First-principles data

crystal, space group, case, functional, remark, defect formation energy [eV]
Sn₃Ge₃STe₅, "P1, triclinic", "neutral tin vacancy (next to 6 Te), 24-atom cell, from the pure elements", HSE06, doubtful: it includes the strain energy of another functional's geometry, 0.34
ordered Sn₀.₁₂₅Ge₀.₈₇₅, "P-4m2, tetragonal", "neutral germanium vacancy (site 4 of 4), 32-atom cell, Sn-rich", SCAN+rVV10, doubtful: it includes the strain energy of another functional's geometry, 2.81
InAl6P7, I-4m2, "neutral P vacancy (site 3 of 4), 28-atom cell, from the pure elements", PET-OMAD-S+D3(BJ) (machine-learned potential), -, 3.61
Ca₂TiPt₃Si₄, "P-4m2, tetragonal", "neutral silicon vacancy (site 2 of 3), 40-atom cell, from the pure elements", TPSS, doubtful: it includes the strain energy of another functional's geometry, 1.38
ordered NiSe₁.₅S₀.₅, -, "neutral selenium-on-nickel antisite defect (next to 2 S and 4 Se) in a sheet, 36-atom cell, from the pure elements", PET-OMat-S (machine-learned potential), -, 1.60
Sb₂STe₂, -, "neutral sulfur vacancy (6-fold site) in a sheet, 40-atom cell, from the pure elements", PBEsol, -, 1.75
TiSn₃S₇Se, "R3m, rhombohedral", "neutral sulfur interstitial, 24-atom cell, from the pure elements", SCAN+rVV10, doubtful: it includes the strain energy of another functional's geometry, 0.85
MgLaRu, "P31m, trigonal", "neutral lanthanum vacancy, 27-atom cell, from the pure elements", r2SCAN, -, 3.60
Mo₂S₂SeTe, "P-6m2, hexagonal", "neutral selenium vacancy, 36-atom cell, from the pure elements", rVV10, -, 2.77
Au2Cu2Sn3Bi, P3m1, "neutral Cu-on-Au antisite (next to 3 Bi, 2 Cu and 3 Sn), 32-atom cell, from the pure elements", HSE06, doubtful: it includes the strain energy of another functional's geometry, 0.29
Ba₂Pt₃AgSn₄, "P-4m2, tetragonal", "neutral tin-on-platinum antisite defect (5-fold site), 30-atom cell, from the pure elements", HSE06, doubtful: it includes the strain energy of another functional's geometry, 1.35
InAuNiSn, "P3m1, trigonal", "neutral indium interstitial, 36-atom cell, from the pure elements", PBEsol, -, 0.84